Calculated properties

With DFT-PBEsol, we obtain for Y,P-codoped polar orthorhombic HfO₂ (Pca2₁) with 3.12% Y and 3.12% P on the cation sites (zero pressure, one Hf₃₀YPO₆₄ SQS) (remark: not checked against measurements) a Hill bulk modulus of 202 GPa and a Hill shear modulus of 100 GPa.